Simulation summary

| Compound | Space group | Case | Theory | Remark | Result |
|---|---|---|---|---|---|
| Hf1 O2 | No. 137 | (100) slab, 5.3 Å film | r2SCAN meta-GGA | doubtful | average nearest-neighbour interatomic distance 2.058 Å |
| Ge1 O4 Ti1 | No. 65 | (100) slab, 12.8 Å film | DFT (PBEsol) | - | average nearest-neighbour interatomic distance 1.852 Å; film thickness (nucleus to nucleus) 12.24 Å; minimum nearest-neighbour distance 1.796 Å |
| 4H-Ag | P63/mmc | (0001) surface, 16.3 Å film | DFT (PBEsol) | - | average nearest-neighbour interatomic distance 2.859 Å; film thickness (nucleus to nucleus) 13.98 Å; minimum nearest-neighbour distance 2.857 Å |
| tetragonal ZrO2 | - | (100) slab, 5.4 Å film | DFT (PBE) | - | average nearest-neighbour interatomic distance 2.063 Å; film thickness (nucleus to nucleus) 4.009 Å; minimum nearest-neighbour distance 2.022 Å |
| As2 Lu1 Ni4 | No. 136 | (001) slab, 3.7 Å film | DFT (PBEsol) | - | average nearest-neighbour interatomic distance 2.342 Å; film thickness (nucleus to nucleus) 2.544 Å; minimum nearest-neighbour distance 2.286 Å |
| rock-salt HfC | Fm-3m | (001) surface, 14.0 Å film | DFT (PBE) | - | average nearest-neighbour interatomic distance 2.277 Å; film thickness (nucleus to nucleus) 11.63 Å; minimum nearest-neighbour distance 2.219 Å |
| C1 Na4 O6 Zr1 | No. 5 | (100) slab, 9.3 Å film | DFT (PBE) | - | average nearest-neighbour interatomic distance 1.825 Å; film thickness (nucleus to nucleus) 7.689 Å; minimum nearest-neighbour distance 1.293 Å |
| ordered W0.25Mo0.75 | No. 166 | (0001) slab, 3.7 Å film | DFT (PBE) | - | average nearest-neighbour interatomic distance 2.462 Å; film thickness (nucleus to nucleus) 2.402 Å; minimum nearest-neighbour distance 2.296 Å |